Computed values

1. unsupported (011) nanosheet comprising 8 cationic layers of orthorhombic Pca21-ZrO2, polar axis c, with 1 × (O replaced by NH) on each face per 38 Å² cell: r²SCAN+rVV10 (remark: not checked against measurements; it may have no barrier to the lower form; only metastable) mean bond length in cation layer 1 (counted from the polarization's positive face) 2.099 Å, mean bond length in cation layer 2 (counted from the polarization's positive face) 2.151 Å, mean bond length in cation layer 3 (counted from the polarization's positive face) 2.127 Å, mean bond length in cation layer 4 (counted from the polarization's positive face) 2.120 Å, mean bond length in cation layer 5 (counted from the polarization's positive face) 2.130 Å, mean bond length in cation layer 6 (counted from the polarization's positive face) 2.152 Å